Calculations on Mn2Ge3O8 (C2/m) with r²SCAN+U yield an average on-site harmonic force constant for manganese of 139 N/m, an average on-site harmonic force constant for germanium of 446 N/m and an average on-site harmonic force constant for oxygen of 250 N/m. Calculations on SrCl2·6H2O (P321) with r²SCAN+rVV10 yield an average on-site harmonic force constant for strontium of 130 N/m, an average on-site harmonic force constant for oxygen of 561 N/m, an average on-site harmonic force constant for hydrogen of 269 N/m and an average on-site harmonic force constant for chlorine of 45 N/m. Calculations on KNOF2 (Pnma) with DFT-r2SCAN yield an average on-site harmonic force constant for potassium of 48 N/m, an average on-site harmonic force constant for nitrogen of 709 N/m, an average on-site harmonic force constant for oxygen of 657 N/m and an average on-site harmonic force constant for fluorine of 52 N/m. Calculations on Rb2Te5 (C2/m) with r²SCAN+rVV10 yield an average on-site harmonic force constant for rubidium of 24 N/m and an average on-site harmonic force constant for tellurium of 65 N/m. Calculations on YInSe2 (R-3m) with r²SCAN+rVV10 yield an average on-site harmonic force constant for yttrium of 118 N/m, an average on-site harmonic force constant for indium of 21 N/m and an average on-site harmonic force constant for selenium of 78 N/m. With r²SCAN+U, we obtain for Li2NiO3 (C2/m) an average on-site harmonic force constant for lithium of 66 N/m, an average on-site harmonic force constant for nickel of 580 N/m and an average on-site harmonic force constant for oxygen of 231 N/m. With r²SCAN+rVV10, we obtain for Rb2Pb3I8 (C2/m) an average on-site harmonic force constant for rubidium of 24 N/m, an average on-site harmonic force constant for lead of 55 N/m and an average on-site harmonic force constant for iodine of 34 N/m. With r²SCAN+rVV10, we obtain for Cs2CaEuBi2 (P-4m2) an average on-site harmonic force constant for cesium of 17 N/m, an average on-site harmonic force constant for calcium of 54 N/m, an average on-site harmonic force constant for europium of 69 N/m and an average on-site harmonic force constant for bismuth of 57 N/m. With r²SCAN+rVV10, we obtain for C12H2AgCl2N4 (P2/c) an average on-site harmonic force constant for silver of 44 N/m, an average on-site harmonic force constant for carbon of 756 N/m, an average on-site harmonic force constant for nitrogen of 622 N/m, an average on-site harmonic force constant for hydrogen of 230 N/m and an average on-site harmonic force constant for chlorine of 171 N/m. Calculations on BaAg2GeSeS3 (P1) with r²SCAN+rVV10 yield an average on-site harmonic force constant for silver of 52 N/m, an average on-site harmonic force constant for barium of 63 N/m, an average on-site harmonic force constant for germanium of 250 N/m, an average on-site harmonic force constant for selenium of 118 N/m and an average on-site harmonic force constant for sulfur of 121 N/m. Calculations on Ba2BeP2 (Ibam) with r²SCAN+rVV10 yield an average on-site harmonic force constant for barium of 70 N/m, an average on-site harmonic force constant for beryllium of 85 N/m and an average on-site harmonic force constant for phosphorus of 93 N/m. Calculations on LaGaBi2 (P6/mmm) with r²SCAN+rVV10 yield an average on-site harmonic force constant for lanthanum of 90 N/m, an average on-site harmonic force constant for gallium of 85 N/m and an average on-site harmonic force constant for bismuth of 74 N/m. With DFT-r2SCAN, we obtain for PtN2 (Pa-3) an average on-site harmonic force constant for platinum of 632 N/m and an average on-site harmonic force constant for nitrogen of 430 N/m. Calculations on IrSbS4 (C2/m) with r²SCAN+rVV10 yield an average on-site harmonic force constant for iridium of 349 N/m, an average on-site harmonic force constant for antimony of 222 N/m and an average on-site harmonic force constant for sulfur of 162 N/m. Calculations on BaGdCuTe3 (Cmcm) with r²SCAN+rVV10 yield an average on-site harmonic force constant for barium of 55 N/m, an average on-site harmonic force constant for gadolinium of 102 N/m, an average on-site harmonic force constant for copper of 43 N/m and an average on-site harmonic force constant for tellurium of 89 N/m. Calculations on ScCu4In (F-43m) with DFT-r2SCAN yield an average on-site harmonic force constant for scandium of 99 N/m, an average on-site harmonic force constant for copper of 113 N/m and an average on-site harmonic force constant for indium of 104 N/m.